Calculated properties

formula; case; theory; remark; calculated average energy of the second-lowest in-gap majority-spin Mn d state, referenced to the valence band maximum [eV]; calculated bottom of the second-lowest majority-spin Mn d level in the gap (above the valence band edge) [eV]; calculated top of the second-lowest majority-spin Mn d level in the gap (above the valence band edge) [eV]; filling of the second-lowest majority-spin Mn d level in the gap [%]; share on Mn of the second-lowest majority-spin Mn d level in the gap [%]
3C-SiC (F-43m) with Mn on 3.12% of the Si sites (1.5×10²¹ cm⁻³); periodic array of neutral dopants, at the undoped r2SCAN lattice, no spin-orbit coupling; HSE06 on r²SCAN geometries; not checked against measurements; 1.86; 1.86; 1.86; 0.0; 38